Relaxed structures from a DFT study of the gas-phase protolysis Ta(OH)2F3 + H2O → Ta(OH)3F2 + HF

They can include metastable forms and fragments. Learned potentials proposed many of the starting structures.

A free molecule (3 F, 2 H, 2 O and 1 Ta atoms, singlet), relaxed in ωB97X-D3(BJ):
8
pbc="F F F"
Ta 0.123 -0.16 -0.259
F -1.14 -1.549 -0.025
F 0.822 -1.07 -1.739
F 1.402 1.21 -0.523
O -1.281 1.088 -0.45
H -1.175 2.034 -0.599
O 0.795 -0.454 1.482
H 0.454 -1.099 2.112

A free molecule (2 F, 3 H, 3 O and 1 Ta atoms, singlet), relaxed in ωB97X-D3(BJ):
9
pbc="F F F"
Ta 0.144 0.008 0.258
F -1.334 0.076 1.486
F 1.286 0.048 1.75
O 1.544 -0.057 -0.978
H 2.216 -0.088 -1.656
O -0.58 -1.649 -0.343
H -1.396 -1.977 0.053
O -0.535 1.634 -0.468
H -1.346 2.006 -0.102

The reactants' complex (3 F, 4 H, 3 O and 1 Ta atoms, singlet), relaxed in ωB97X-D3(BJ):
11
pbc="F F F"
Ta 0.268 0.326 0.148
F 0.031 1.042 -1.619
F -1.484 0.991 0.5
F 1.459 -0.914 -0.676
O 0.301 -0.625 1.762
H 0.179 -1.295 2.432
O 1.393 1.741 0.678
H 1.658 2.487 0.13
O -1.137 -1.281 -0.759
H -0.716 -1.633 -1.558
H -1.953 -0.839 -1.038
